First-principles data

We ran r²SCAN+rVV10 on monoclinic Hf0.75Zr0.25O2, space group P21/c, doped with magnesium (3.12% of cation sites) and containing 1.56% compensating oxygen vacancies (unstressed, disorder represented by a single Hf23Zr8MgO63 quasirandom cell) and found that its mean Bader charge of Mg is 1.77 e, its mean Bader charge of Hf is 2.72 e, its mean Bader charge of Zr is 2.67 e and its mean Bader charge of O is -1.36 e.